Calculated properties

We ran DFT-PBEsol on Ni_Au (site 2 of 3) in Ba2Au4Ga3Sn (C222, No. 21) (1 in 12) and found that its energy of substitution is 0.70 eV.
We ran MS-B86bl on K2LaReN4 (I-4) and found that its computed band gap is 2.34 eV.
We ran r2SCAN+SOC on an YbCu2Si2(100) slab (I4/mmm, No. 139) (7.8 Å film) (remark: doubtful: it includes the strain energy of another functional's geometry) and found that its E_surf is 1.64 J/m^2.
We ran rMS-RPBEl on La4Pt3Ni (Pmm2) and found that its mean density of states in a window of roughly ±0.4 eV centred on EF is 0.741 states/eV per atom.
When MoSTe (Pmmn, No. 59) is calculated with HSE06+D3, the computed band gap is 1.27 eV.
We ran DFT (LDA) on I_Br (site 1 of 2) in CsYIn2Br6 (R3, No. 146) (1 in 18) (remark: doubtful: it includes the strain energy of another functional's geometry) and found that its energy of substitution is 0.48 eV.
We ran Hartree-Fock on PbBi3Fe3TiO12 (P1) (remark: not the ground state) and found that its max. atomic spin moment ms is 4.439 μB.
We ran DFT-HSE06 on Ta_Ti in TiNb2Ga2 (P4/mbm, No. 127) (1 in 6) and found that its energy of substitution is -0.20 eV.